1. In3P3Se4S8 in C2, (0 0 1) surface plane: r2SCAN+rVV10 ionisation potential from a semi-local functional 6.59 eV, depth of the conduction band minimum below the vacuum level in semilocal DFT 4.31 eV
2. CsLaTh2O6 in P-3m1, (0001) surface plane: r2SCAN ionisation potential from a semi-local functional 1.74 eV, depth of the conduction band minimum below the vacuum level in semilocal DFT -1.47 eV
3. CsYTa2O7 in Pmc21, (1 0 0) surface plane: r2SCAN ionisation potential from a semi-local functional 4.49 eV, depth of the conduction band minimum below the vacuum level in semilocal DFT 0.70 eV
4. ordered KMg0.5Zn0.5As in P-4m2, (0 0 1) surface plane: r2SCAN+rVV10 ionisation potential from a semi-local functional 1.81 eV, depth of the conduction band minimum below the vacuum level in semilocal DFT 0.66 eV
5. Cs3Al2SbTe3 in C2, (100) surface: r2SCAN+rVV10 (remark: about 1.1 eV more on a face of like energy) ionisation potential from a semi-local functional 2.11 eV, depth of the conduction band minimum below the vacuum level in semilocal DFT 0.37 eV
6. Hg2(SO4)F2 in C2/c, (20-1) surface: r2SCAN+D3 ionisation potential from a semi-local functional 7.79 eV, depth of the conduction band minimum below the vacuum level in semilocal DFT 6.35 eV
7. SnMoO4F2 in P-1, (0 0 1) surface plane: r2SCAN+rVV10 ionisation potential from a semi-local functional 9.93 eV, depth of the conduction band minimum below the vacuum level in semilocal DFT 6.15 eV
8. BaMoO4 in Pnma, (210) surface, against: GaAs: r2SCAN+U (remark: the crystal distorts in a learned potential) ionisation potential from a semi-local functional 8.04 eV, depth of the conduction band minimum below the vacuum level in semilocal DFT 3.21 eV
9. Cs2Sr2Te3 in R-3m, (0001) surface plane: r2SCAN+rVV10 ionisation potential from a semi-local functional 1.46 eV, depth of the conduction band minimum below the vacuum level in semilocal DFT -0.58 eV
10. Tl2HoInS4 in R-3m, (0001) surface plane, against: TiO2: r2SCAN+rVV10 (remark: 4f levels left out) ionisation potential from a semi-local functional 3.98 eV, depth of the conduction band minimum below the vacuum level in semilocal DFT 2.67 eV
11. BiInF8 in P-1, (0 0 1) surface plane: r2SCAN+rVV10 ionisation potential from a semi-local functional 10.94 eV, depth of the conduction band minimum below the vacuum level in semilocal DFT 7.92 eV
12. BaTeCl in Cmce, (311) surface: r2SCAN+rVV10 ionisation potential from a semi-local functional 4.12 eV, depth of the conduction band minimum below the vacuum level in semilocal DFT 3.03 eV
13. MnGeO4 in I41md, (1 0 0) surface plane: r2SCAN+rVV10 ionisation potential from a semi-local functional 8.07 eV, depth of the conduction band minimum below the vacuum level in semilocal DFT 6.67 eV
14. Gd2MgZrO6 in P21/c, (1 1 -2) surface plane, against: GaAs: r2SCAN ionisation potential from a semi-local functional 6.94 eV, depth of the conduction band minimum below the vacuum level in semilocal DFT 2.12 eV
15. ordered Ba0.2Sr0.8O in R-3m, (01-12) surface plane: r2SCAN (remark: about 0.8 eV more on a face of like energy) ionisation potential from a semi-local functional 2.64 eV, depth of the conduction band minimum below the vacuum level in semilocal DFT -0.48 eV
16. zinc-blende ScP, (1 1 0) surface plane, atoms: as cut: r2SCAN+rVV10 ionisation potential from a semi-local functional 4.94 eV, depth of the conduction band minimum below the vacuum level in semilocal DFT 3.05 eV
17. Ca5Ga12(OH)8S12Cl2 in P-3m1, (0001) surface plane: r2SCAN+rVV10 ionisation potential from a semi-local functional 8.70 eV, depth of the conduction band minimum below the vacuum level in semilocal DFT 8.10 eV
18. Sr3Sc2O5Cl2 in I4/mmm, (001) surface: r2SCAN ionisation potential from a semi-local functional 6.02 eV, depth of the conduction band minimum below the vacuum level in semilocal DFT 1.41 eV
19. YBiO4 in I41/a, (1 2 3) surface plane: r2SCAN+rVV10 ionisation potential from a semi-local functional 6.44 eV, depth of the conduction band minimum below the vacuum level in semilocal DFT 5.01 eV
20. InCrNbO7 in P-3, (0001) surface: r2SCAN+rVV10 ionisation potential from a semi-local functional 9.06 eV, depth of the conduction band minimum below the vacuum level in semilocal DFT 6.38 eV
21. NaTlF4 in P63mc, (10-10) surface: r2SCAN ionisation potential from a semi-local functional 9.47 eV, depth of the conduction band minimum below the vacuum level in semilocal DFT 6.27 eV
22. La2SiF2 in P-3m1, (0001) surface plane: r2SCAN+rVV10 ionisation potential from a semi-local functional 2.52 eV, depth of the conduction band minimum below the vacuum level in semilocal DFT 2.24 eV
23. CsCuS in Cmcm, (0 1 0) surface plane: r2SCAN+rVV10 ionisation potential from a semi-local functional 2.80 eV, depth of the conduction band minimum below the vacuum level in semilocal DFT 1.06 eV
24. Sr3WN4 in Pmn21, (110) surface: r2SCAN+rVV10 (remark: about 0.5 eV more on a face of like energy) ionisation potential from a semi-local functional 2.26 eV, depth of the conduction band minimum below the vacuum level in semilocal DFT -0.16 eV
25. CsSi in C2/c, (1 0 0) surface plane, against: water: r2SCAN+rVV10 ionisation potential from a semi-local functional 2.22 eV, depth of the conduction band minimum below the vacuum level in semilocal DFT 0.44 eV
26. orthorhombic LaGaO3 in Pnma, (1 2 1) surface plane: r2SCAN+rVV10 (remark: about 0.5 eV less on a face of like energy) ionisation potential from a semi-local functional 6.81 eV, depth of the conduction band minimum below the vacuum level in semilocal DFT 2.38 eV
27. CsNaMg8Sb2Te6 in P-3m1, (01-12) surface: r2SCAN+rVV10 ionisation potential from a semi-local functional 4.48 eV, depth of the conduction band minimum below the vacuum level in semilocal DFT 2.96 eV
28. Bi2MgO6 in P-31m, (0001) surface: r2SCAN+rVV10 ionisation potential from a semi-local functional 8.50 eV, depth of the conduction band minimum below the vacuum level in semilocal DFT 7.37 eV
29. LiMgGeS3 in P-31m, (0001) surface plane, against: water: r2SCAN+rVV10 ionisation potential from a semi-local functional 4.41 eV, depth of the conduction band minimum below the vacuum level in semilocal DFT 1.79 eV
30. double half-Heusler Ti2FeNiSb2 in I-42d, (110) surface: r2SCAN ionisation potential from a semi-local functional 4.42 eV, depth of the conduction band minimum below the vacuum level in semilocal DFT 3.66 eV
31. RbBa2PBr2 in P63/mmc, (10-10) surface plane: r2SCAN ionisation potential from a semi-local functional 2.43 eV, depth of the conduction band minimum below the vacuum level in semilocal DFT 0.69 eV
32. Cs12SiTe3F10 in Im-3m, (1 1 0) surface plane: r2SCAN ionisation potential from a semi-local functional 2.34 eV, depth of the conduction band minimum below the vacuum level in semilocal DFT -0.64 eV